Calculated properties

1T-TaS2 [P-3m1] | r²SCAN+D3(BJ) | D(E) averaged from about 0.2 eV below to about 0.2 eV above E_F 0.509 states/eV per atom | average band velocity magnitude at E_F 5.266 10⁵ m/s